{"compound": "wurtzite Al0.75Sc0.25N with 12.5% Y on the cation sublattice", "system": "stress-free, one quasi-random Al30Sc12Y6N48 cell", "method": "PBEsol", "remark": "the same calculation in HSE06 missed its lab check", "calculated VBM–CBM gap (counting any defect levels) [eV]": 3.09}
{"compound": "H:Ge(001)-2×1", "system": "cell's unreacted Ge-H bonds (14, held in place) around the step H* + H* → H2(g) (with both atoms from the first of two neighbouring top atoms that aren't dimerised (GeH-H and GeH-H); each site atom also has an outer H), 2.6 nm² cell", "method": "PBEsol Born charges", "remark": "not checked against measurements; the product may have lower forms; rough, from few k-points", "integrated molar absorption coefficient summed over their IR stretching bands (after the step, field normal to the surface) [km/mol]": 337}
{"compound": "amorphous In-Ga-Zn oxide (In:Ga:Zn = 5:1:3)", "system": "metal with a share of the trapped electrons at an O vacancy (charge 0)", "method": "r2SCAN ΔSCF", "remark": "not checked against measurements; a learned potential made the glass", "site-averaged Ga 2p CLS (4 Ga sites, site BE minus mean Ga BE in the defect-free film) [eV]": -0.28, "Ga 2p BE shift vs. the defect-free film's Ga mean (lowest of 4 Ga sites) [eV]": -0.78, "shift in Ga 2p core-electron binding energy (ΔCEBE) from the Ga average of the film without defects, maximum of 4 gallium sites [eV]": 0.00, "1σ scatter in ΔEB(Ga 2p) over 4 sites where the atom is Ga [eV]": 0.36}
{"compound": "gas-phase reaction ZrCl3(NEtMe) → ZrCl2(NEtMe) + Cl", "method": "a collision-limit estimate on r2SCAN-D4//PBE0-D3(BJ)", "remark": "not checked against measurements", "upper limit of log10 k∞ (k∞ in s⁻¹) at 200 °C": -37.3, "upper limit of log10 k∞ (k∞ in s⁻¹) at 300 °C": -27.8, "upper limit of log10 k∞ (k∞ in s⁻¹) at 400 °C": -21.2}
{"compound": "gas-phase reaction CoCl2 + H2 → CoHCl + HCl", "method": "CCSD(T)//PBE0-D3(BJ)", "remark": "not checked against measurements", "heat of reaction at 298 K (ΔH, negative if exothermic) [kJ mol⁻¹]": 143.7}
{"compound": "bare β-Ga2O3(010)", "system": "surface Ga atom (bonded to 3 O, and to Cl of the adsorbate; 0.1 Å above the adsorbate-free surface's top heavy atom) beside the adsorbed product of the step MoO2Cl2 → MoO2Cl* + Cl*, coverage 0.73 per nm²", "method": "HSE06 ΔSCF on r2SCAN+rVV10 geometries", "remark": "its lab check passed, but had no case like this; the surface is metastable, as it has a lower form; the product may have lower forms", "EB(Ga 2p3/2) − EB(substrate Ga 2p3/2) [eV]": 0.10}
{"compound": "gas-phase ion-pair formation e⁻ + CuCp(SMe2) → Cu(SMe2)⁺ + Cp⁻ + e⁻", "method": "ωB97M-V//ωB97X-D3(BJ)", "remark": "not checked against measurements", "thermodynamic threshold (T = 0 K) [eV]": 7.17}
{"compound": "Ti substituting for Si at the metastable form of the coincidence interface of C54 TiSi2(001) with N-terminated wurtzite AlN(000-1)", "system": "one antisite atom per 0.79 nm², matched at 4:9 surface cells, rotated by 0.1°, AlN strained by 2.5% and 1.9%, with a the shortest axis and c the longest", "method": "r²SCAN", "remark": "not checked against measurements; an idealized interface, with no sites tried inside the AlN; the clean interface may be only metastable; the fracture surfaces are metastable; the conductor would break within itself first", "free-surface segregation energy in TiSi2, antisite on the TiSi2 fracture surface, referenced to a bulk substitutional site (negative if bound) [eV]": -1.40}
{"compound": "Pca2₁ HfO2 with 3.12% Sr on cation sites, compensated by vacancies on 1.56% of O sites", "system": "stress-free, one quasi-random Hf31SrO63 cell, single domain, axis 1 the long one and 3 along the polarization as counted from fluorite", "method": "r²SCAN", "remark": "not checked against measurements", "elastic stiffness C11 [GPa]": 367, "elastic stiffness C22 [GPa]": 389, "elastic stiffness C33 [GPa]": 389, "elastic stiffness C23 [GPa]": 126, "elastic stiffness C13 [GPa]": 108, "elastic stiffness C12 [GPa]": 139}
{"compound": "amorphous Al2O3 with 7.2×10¹⁴ OH/cm²", "system": "reaction O-H* + SiPh(OMe)3 → O-SiPh(OMe)2* + MeOH (SiPh(OMe)3 = trimethoxy(phenyl)silane), 2.22 nm² cell, gas at 10 Pa", "method": "transition-state theory on rev-vdW-DF2//r2SCAN+rVV10", "remark": "this method missed its lab check on sticking probabilities; a higher saddle may lie on the way; a lower path may exist; an unconfirmed saddle; one patch of a glass that a learned potential made; the saddle may be that of another motion; the slab has a lower form; with estimated vibrations", "kB T² d ln k/dT for the reaction from the adsorbed state at 250 °C [eV]": 0.45, "log10[k(250 °C)/s⁻¹] for the adsorbed precursor state reacting": 8.8, "log10(k_−1/s⁻¹) for the reverse step at 250 °C": 8.1, "log10 γ (γ = reaction probability per collision) at 250 °C": -0.1}
{"compound": "180° domain wall of (100) orientation in HfO2 in its polar orthorhombic Pca2_1 structure", "system": "with the tetragonal pattern kept and the polar layers in register", "method": "HSE06 on r2SCAN+rVV10 geometries", "remark": "not checked against measurements", "calculated VBM–CBM gap (of a single domain, on the supercell's k-mesh) [eV]": 6.11, "calculated VBM–CBM gap (with the walls, on the supercell's k-mesh) [eV]": 5.98, "upward shift of the valence band top from its single-domain position [eV]": 0.06, "CBO relative to a single domain [eV]": -0.07}
{"compound": "shorted SrRuO3(001)/BaTiO3(001)/SrRuO3(001) MFM stack (tetragonal P4mm ferroelectric, RuO2 electrode termination)", "system": "25 cation planes thick, ending in BaO, cubic perovskite SrRuO3 strained to fit the film, abrupt single-domain model, at the interface that the polarization points toward", "method": "r2SCAN+rVV10", "remark": "not checked against measurements", "number of contacts from film O to electrode Ru, normalized by interface area [per nm²]": 6.4, "min. contact length (film O to electrode Ru) [Å]": 2.06, "average contact length d_avg from oxygen in the film to ruthenium in the electrode [Å]": 2.06, "number of contacts from film Ba to electrode O, normalized by interface area [per nm²]": 25.4, "min. contact length (film Ba to electrode O) [Å]": 2.79, "average contact length d_avg from barium in the film to oxygen in the electrode [Å]": 2.79}
{"compound": "aqueous equilibrium [NbO(O2)2(H2O)2]⁻ ⇌ [NbO(O2)2(OH)]²⁻ + H2O + H⁺", "system": "ligand, in any protonation state: peroxide", "method": "ωB97M-V/SMD//B3LYP-D4 with 12 explicit outer waters", "remark": "this method missed its lab check; the method's mean absolute error on like measurements is 1.6 log units", "−log Ka at 25 °C": 6.0, "standard Gibbs free energy of reaction at 25 °C [kJ mol⁻¹]": 34.4}
{"compound": "a-InGaZnO (In:Ga:Zn = 3:1:1)", "system": "O atom (of those within 4 Å) whose 1s level changes most at an O vacancy (charge +2)", "method": "r2SCAN with half a core hole", "remark": "such values missed their lab check; a learned potential made the glass; some sites aren't minima in HSE06; some sites include a lasting rearrangement of the glass", "O K-edge absorption centroid shift relative to the same atom without the defect, averaged over 16 sites [eV]": -0.08, "minimum signed shift among 16 sites of the O K-edge NEXAFS centroid from that of the same atom in the defect-free cell [eV]": -0.39, "shift in the center of gravity of the O K-edge absorption spectrum relative to the same atom in the defect-free structure, highest value among 16 sites [eV]": 0.19, "site-to-site variation in the centroid shift of the oxygen K-edge absorption spectrum (1σ, 16 sites) [eV]": 0.18, "mean O K-edge XAS centroid shift for the 3 sites bonded to 2 In and 1 Ga, relative to the same atom in the defect-free structure [eV]": -0.11, "shift of the centroid of the O K-edge absorption (relative to the same atom without the defect, mean over the 3 sites where it's bonded to 3 In) [eV]": -0.26}
{"compound": "Cu(111) with one Cu atom 2.1 Å below the surface replaced by Ti", "method": "rev-vdW-DF2", "height of Ti relative to the top atomic plane of the clean surface [Å]": -1.97, "off-centre displacement of the titanium atom [Å]": 0.09, "Ti–Cu NN distance [Å]": 2.55, "atoms-in-molecules (AIM) charge of titanium [e]": 1.24, "maximal displacement magnitude among host atoms [Å]": 0.11}
{"compound": "cubic Ni", "space_group": "Fm-3m", "system": "O adatom on the (111) surface, unreconstructed, with the A step (close-packed, with a square microfacet), on the vicinal (557) surface with terraces 12.0 Å wide, one O per 7.3 Å of step, with O at the step, in an hcp hollow, bonded to 2 Ni of the step's edge and 1 Ni of the terrace", "method": "r2SCAN+rVV10 on rescaled PBEsol geometries", "remark": "not checked against measurements; a single point with large forces left, so relaxing it would change the energy", "energy relative to the most stable terrace site [eV]": -0.17}
{"compound": "tetragonal P42/nmc HfO2 with In substituting 6.25% of the cation sites and charge-compensating vacancies on 1.56% of the O sites", "system": "clamped to the polar phase's (111) plane at 0% biaxial strain, in its own lowest orientation, one quasi-random Hf30In2O63 cell", "method": "r2SCAN+rVV10", "remark": "the tetragonal cell is distorted, and is tetragonal only on average", "ECN of In": 6.1, "average length of bonds to In [Å]": 2.186, "ECN of Hf": 6.7, "average length of bonds to Hf [Å]": 2.135, "ECN of O": 3.4, "average length of bonds to O [Å]": 2.137}
{"compound": "AlN(0001), with NH2 on three in four of the top Al atoms and NH3 on the rest", "system": "reaction N-H* + Ru(chd)(CO)3 → N-Ru(CO)3(chd·H)* (with further changes of bonds; Ru(chd)(CO)3 = tricarbonyl(1,3-cyclohexadiene)ruthenium), 1.00 nm² cell", "method": "ωB97M-V//r2SCAN+rVV10", "remark": "r2SCAN+rVV10 missed its lab check on barriers; the polar slab has an unscreened field", "Ea from the adsorbed state [eV]": 3.03, "transition-state energy relative to the separated reactants [eV]": 2.35}
{"compound": "gas-phase dissociative electron attachment e⁻ + B(vinyl)2 → B(vinyl) + C2H3⁻", "method": "PBE0-D3(BJ)//ωB97X-D3(BJ)", "remark": "not checked against measurements", "thermodynamic threshold (T = 0 K) [eV]": 3.90}
{"compound": "second transition state in the aqueous cleavage of the Si-C bond of Si(OH)F2-CH2SiH3 (a cluster model of SiC or SiCO) by F⁻", "system": "3 further explicit waters, etchant at 1 mol/L, associative path; at this point: Si-O forms, Si-C breaks and H transfer", "method": "B3LYP-D4/C-PCM", "Si–C_LG distance (LG: leaving group) [Å]": 2.261, "absolute value of the imaginary frequency [1/cm]": 1415, "forming Si–O bond distance [Å]": 1.863, "angle between the forming bond and the leaving-group bond [deg]": 77}
{"compound": "an adlayer of CO on N-terminated ε-TaN(10-11)", "system": "1.12 nm² cell", "method": "RPBE//rev-vdW-DF2", "remark": "not checked against measurements; at best metastable in rev-vdW-DF2; lies above a mixture of thinner and denser layers in rev-vdW-DF2", "average adsorption energy per adsorbate at a coverage of 11.6 nm⁻² (negative if bound) [eV]": -0.48, "average adsorption energy per adsorbate at a coverage of 12.5 nm⁻² (negative if bound) [eV]": -0.34}
{"compound": "gas-phase formation of SiH2Cl2 and SiH3SiH2Cl from SiHCl3 and Si2H6 via ligand exchange", "method": "ωB97M-V//ωB97X-D3(BJ)", "remark": "not checked against measurements", "heat of reaction ΔH at 298 K [kJ mol⁻¹]": 9.0, "ΔG of reaction at 100 °C and 1 bar [kJ mol⁻¹]": 1.6, "ΔG of reaction at 200 °C and 1 bar [kJ mol⁻¹]": -0.1, "ΔG of reaction at 300 °C and 1 bar [kJ mol⁻¹]": -1.8, "ΔG of reaction at 400 °C and 1 bar [kJ mol⁻¹]": -3.4}
{"compound": "Sn-substituted Pca2₁ HfO2, 18.8% of cation sites", "system": "stress-free, one quasi-random Hf26Sn6O64 cell, single domain, axis 1 the long one and 3 along the polarization as counted from fluorite", "method": "r2SCAN+rVV10", "remark": "not checked against measurements; uncertain, as one strain is very soft", "piezoelectric strain coefficient d33 [pm/V]": -5.0, "piezoelectric strain coefficient d31 [pm/V]": -12.9, "piezoelectric strain coefficient d32 [pm/V]": -0.4, "piezoelectric strain coefficient d15 [pm/V]": -7.8, "piezoelectric strain coefficient d24 [pm/V]": 2.8}
{"compound": "the aqueous cleavage of the Si-O bond of SiF3-OSi(CH3)3 (a cluster model of a silylated oxide or low-k film) by HF", "system": "3 further explicit waters, etchant at 1 mol/L, associative path", "method": "LC-ωPBE-D3(BJ)/SMD//B3LYP-D4", "remark": "this method missed its lab check; the change with temperature is unreliable", "common logarithm of the transition-state theory (TST) rate per bond per second in 1 molar etchant at 80 °C": 4.5}
{"compound": "bare Pt(111) slab", "system": "Ru atom (in O3Ru; bonded to 3 O, and to Pt of the surface) of the adsorbed product of the step RuO4 → RuO3* + O*, coverage 0.94 per nm²", "method": "r2SCAN ΔSCF on r2SCAN+rVV10 geometries", "remark": "not checked against measurements; the program warned about the relaxation's electronic state; the product may have lower forms; less sure for a transition metal in a compound", "Ru 3d5/2 CLS relative to Ru coordinated to 4 O in an isolated RuO4 molecule, with the pre-adsorption surface work function added [eV]": -7.60, "Ru 3d5/2 BE shift due to initial-state effects, relative to Ru with bonds to 4 O in RuO4 vapor, with the adsorbate-free surface's WF added [eV]": -3.24, "screening contribution to the Ru 3d5/2 binding energy shift with respect to Ru bound to 4 O in gaseous RuO4, with the work function of the adsorbate-free surface added [eV]": -4.36}
{"compound": "CdTe", "space_group": "F-43m", "system": "N on Te's site at the intrinsic stacking fault on (111), charge -1", "method": "r²SCAN", "net atomic charge of N from Bader analysis, site nearest the fault plane [e]": -1.33, "distance between nitrogen and its closest atom, for N on the site nearest the fault plane [Å]": 2.193, "Bader charge on N in the bulk-like region far from the fault [e]": -1.32, "distance between N and its closest neighboring atom, far from the fault [Å]": 2.192}
{"compound": "monoclinic HfZrO4", "space_group": "Pc", "system": "F–vacancy complex (FO–VZr), an ordered alloy, in its lowest form at each charge", "method": "DD-r2SCAN", "remark": "not checked against measurements", "defect relaxation volume in charge state -3 at EF = E_VBM [Å3]": 6.9, "defect relaxation volume in charge state -3 at EF = E_CBM [Å3]": 0.4, "sensitivity of the defect formation energy to biaxial tensile strain in the (001) plane, charge state -3, electron chemical potential at the VBM [meV/%]": -59, "dE^f/dε under [100] uniaxial tension, charge state -3, EF = EV [meV/%]": 36}
{"compound": "one Zn atom filling a single Ir vacancy 4.4 Å beneath the Al/Ir-terminated (110) facet of IrAl", "method": "r2SCAN+rVV10 on rescaled rev-vdW-DF2 geometries", "remark": "the same calculation in rev-vdW-DF2 missed its lab check on pure metals", "energy to replace one iridium atom with zinc using the elemental solids as reservoirs [eV]": 2.13}
{"compound": "hydroxylated wurtzite ZnO(0001) (5.6 bridging OH/nm²)", "system": "reaction O-H* + RuO4 → O-RuO3(OH)*, 1.08 nm² cell", "method": "r2SCAN+rVV10", "remark": "not checked against measurements; other bonds change too; the polar slab has an unscreened field", "adsorbed-product state energy with respect to the isolated reactants (with annealing of the surface) [eV]": -1.16}
{"compound": "reaction SiH2(OH)-Si(SiH3)3 + H2O (Si-Si cleavage, aqueous, Si cluster model)", "system": "3 further explicit waters, in pure water, direct path with no adduct", "method": "PBE0-D3(BJ)/SMD//B3LYP-D4", "remark": "this method missed its lab check", "Gibbs free energy barrier at 25 °C (largest rise from the reactants or any preceding minimum) [kJ mol⁻¹]": 74.3, "per-bond log10 TST rate (rate in s⁻¹) in water alone at T = 25 °C": -0.2}
{"compound": "MgF2 surface with (110) orientation", "system": "reaction Mg(PMe3)* + 2 F* → Mg vacancy + MgF2(PMe3)(g) at a top Mg atom (originally bonded to 5 F), 1.58 nm² cell", "method": "rev-vdW-DF2//r2SCAN+rVV10", "remark": "not checked against measurements", "ΔE_des of the etch product [eV]": 5.67}
{"compound": "isolated B⁰–Sn⁰ atom pair", "system": "lowest electronic state found, spin-unrestricted", "method": "scalar-relativistic r2SCAN", "net unpaired electron count at an internuclear distance of 0.9 Å": 1, "net unpaired electron count at an internuclear distance of 1 Å": 1, "net unpaired electron count at an internuclear distance of 1.1 Å": 1, "net unpaired electron count at an internuclear distance of 1.2 Å": 1, "net unpaired electron count at an internuclear distance of 1.3 Å": 1, "net unpaired electron count at an internuclear distance of 1.4 Å": 1}